Simulation summary

When a tetragonal Pd8In(110) slab (I4/mmm, tetragonal) (17.6-Å-thick slab) is calculated with DFT (PBEsol), the work function Φ is 5.13 eV.

When a tetragonal YAu2(001) slab (I4/mmm, tetragonal) (13.4-Å-thick slab) is calculated with r²SCAN+SOC, the work function Φ is 4.75 eV.